Calculated properties

Task: estimate the DD-RSH-CAM result for Ir at the Ba position (Ir<sub>Ba</sub>) in rhombohedral BaTiO<sub>3</sub> (remark: spin-orbit coupling matters here, and is left out; less sure for a partly filled d or f shell; an unsure finite-size correction; the carriers may be the host's own; a charge may not be stable).
Answer: (+7/+4) CTL above the VBM 1.19 eV and (+7/+4) CTL below the CBM 4.00 eV

Q: What does G0W0 from r2SCAN + r2SCAN relaxation energies give for Au at an interstitial site (Au<sub>i</sub>) in α-BeO (remark: a lower state may be missing; spin-orbit coupling matters here, and is left out; less sure for a partly filled d or f shell; the carriers may be the host's own; the host's gap may be too narrow; the guest may have taken a host atom's site; not converged with the cell's size; not checked against measurements)?
A: The (+1/-1) CTL above the VBM is 6.66 eV.

Task: estimate the DFT-HSE06 result for interstitial Ta in Ge4SeS3 (space group P-1) (an ordered alloy) (remark: a lower state may be missing; spin-orbit coupling matters here, and is left out; less sure for a partly filled d or f shell; a charge may not be stable; an unsure finite-size correction; this method missed its lab check).
Answer: (+5/+4) CTL above the VBM 0.03 eV and (+5/+4) CTL below the CBM 1.61 eV

Q: What does PBEsol on r2SCAN geometries give for an added Ru atom in a-ZrSiO<sub>4</sub> (mean over the most stable site of each cell) (remark: not checked against measurements; a learned potential made the glass)?
A: The (+3/+1) CTL above the VBM is 1.40 eV, the (+1/0) CTL above the VBM is 2.33 eV and the (0/-1) CTL above the VBM is 3.43 eV.